DFT results

We ran r2SCAN on r2SCAN+rVV10 geometries on the reaction Si-H + HCl → Si-Cl + H2 of one molecule with one Si-H bond in Si-rich hydrogenated amorphous silicon nitride (a-SiN:H, 13 at.% H, Si52N56H16 supercell) (mean value for 3 representative bonds) (remark: barely checked against measurements; the glass is a bond-switching model; probably about 0.2 eV too low, to judge by coupled cluster on molecules; many such bonds gave no path; at some sites a higher saddle may lie on the way) and found that its transition-state energy relative to the gas-phase molecule and pristine glass is 1.71 eV and its reaction barrier measured from the molecule's most stable state beside the bond is 1.41 eV. When Si on C's site near the interface of SiO2 on 4H-SiC(1-100) (2.1 Å into the 4H-SiC from interface 2, at a site bonded to 4 Si) is calculated with TASK (remark: one site in one model; shallow levels aren't counted; includes a wider rearrangement of the stack; its depth differs with its charge), the thermodynamically stable charge state with E_F at the 4H-SiC valence band maximum is 2 e and the thermodynamically stable charge state with the Fermi level at the 4H-SiC CBM is 0.00 e.